Calculated properties

formula & system & method & remark & ¹⁷O quadrupole coupling C_Q (eQV_zz/h) [MHz] & EFG asymmetry parameter η \\
\hline
InGaZnO$_4$ (amorphous, low density, 4.75 g/cm³) & O atom (bonded to 2 In, 1 Ga and 1 Zn at 2.08 to 2.12 Å), defect-free, quenched sample 6 & DFT-r2SCAN & such values missed their lab check; a learned potential made the glass & 2.87 & 0.48 \\